Calculated properties

With RPBE on rescaled r²SCAN geometries, we obtain for the Ni-Cl pair (Ni on Cu's site and Cl on Cu's site) in Cu (Fm-3m) (108-site supercell) (remark: not checked against measurements; only an order of magnitude, with no vibrational entropy) a base-10 logarithm of the mass-action constant for pair formation at 100 °C (dilute solution, concentrations per host atom) of 1.5 and a base-10 logarithm of the mass-action constant for pair formation at 400 °C (dilute solution, concentrations per host atom) of 1.4.